Computed values

According to HSE06 on r2SCAN geometries, the recoil ejection of H from the surface of initially clean Si(100)-p(2×2) (asymmetric dimers) with 10.2 H/nm² added (outermost H atom with 1 H-Si bond to the surface, recoil along the outward surface normal, 1.18 nm² cell, 0 K) (remark: the same calculation in r2SCAN missed its lab check on differences between elements' cohesive energies) has a frozen-atom removal energy (to take neutral H far away with every atom frozen) of 3.48 eV. According to r2SCAN+rVV10 on r2SCAN geometries, the recoil ejection of AlO from the surface of initially adsorbate-free Al(110) slab with O added at an areal density of 2.2 nm⁻² (whole AlO group kicked away from the surface along its normal, ligands shared with neighbours included, 6 Al-Al, 1 Al-O and 2 O-Al surface bonds, Al 1.29 Å below the topmost atom, 0.90 nm² slab cell at 0 K) (remark: the same calculation in r2SCAN missed its lab check on differences between elements' cohesive energies) has a frozen-atom removal energy (to take neutral AlO far away with every atom frozen) of 7.58 eV. According to r2SCAN, the recoil ejection of Mg from the surface of MgO(100) with each replaced O exchanged for 2 F, 11.4 per nm², starting from the bare surface (Mg knocked outward at 0° to the surface normal, starting 0.45 Å below the highest atom, 5 Mg-F bonds to the substrate, 1.41 nm² supercell at 0 K) (remark: not checked against measurements) has a frozen-atom removal energy (to take neutral Mg far away with every atom frozen) of 13.93 eV. According to RPBE on r2SCAN geometries, the recoil ejection of HfF from the surface of rearranged form of amorphous HfO2 with F, then modified (O replaced by 2 F: 1.7 per nm²) (kick along the outward surface normal applied to HfF as a unit, 5 Hf-O and 2 Hf-F surface bonds, Hf 3.35 Å beneath the topmost atom, 1.19 nm² supercell, T = 0 K) (remark: not checked against measurements; a learned potential made the glass) has a frozen-atom removal energy (to take neutral HfF far away with every atom frozen) of 17.86 eV. At the r2SCAN level, the recoil ejection of SiCl2 from the surface of rearranged form of amorphous SiO2 with free OH, then modified (added HCl: 4.1 per nm²) (kick along the outward normal to the group SiCl2 as a whole, which has 2 Si-O bonds to the surface and whose Si lies 1.29 Å below the highest atom, 1.45 nm² cell at 0 K) (remark: not checked against measurements; a learned potential made the glass) shows a frozen-atom removal energy (to take neutral SiCl2 far away with every atom frozen) of 10.22 eV.